Compound & Symmetry & System & Functional & Result \\
\hline
tetragonal intermetallic Pt$_5$Ni$_3$ & No. 123 & spins ferromagnetic & r2SCAN & density of states within about 0.4 eV of the Fermi level 0.963 states/eV per atom; spin polarisation near the Fermi level -49.73 %; largest spin moment on one atom 1.008 μB \\
monoclinic intermetallic Au$_7$In$_2$Ga$_2$ & No. 12 & -1% biaxial strain in the (001) plane & HSE06 & density of states within about 0.4 eV of the Fermi level 0.252 states/eV per atom; energy relative to the unstrained cell 1.413 meV/atom; mean in-plane stress, positive in tension -1.001 GPa \\